Simulation summary

gaseous BH3(NMe3), name: trihydrido(trimethylamine)boron by G0W0@ωB97X-D3(BJ)//ωB97X-D3(BJ) -> negative of the energy of occupied level 1 relative to vacuum, counted from the highest, degenerate levels grouped 10.5 eV, negative of the energy of occupied level 2 relative to vacuum, counted from the highest, degenerate levels grouped 11.7 eV, negative of the energy of occupied level 3 relative to vacuum, counted from the highest, degenerate levels grouped 13.9 eV, negative of the energy of occupied level 4 relative to vacuum, counted from the highest, degenerate levels grouped 14.1 eV, negative of the energy of occupied level 5 relative to vacuum, counted from the highest, degenerate levels grouped 15.0 eV, negative of the energy of occupied level 6 relative to vacuum, counted from the highest, degenerate levels grouped 15.1 eV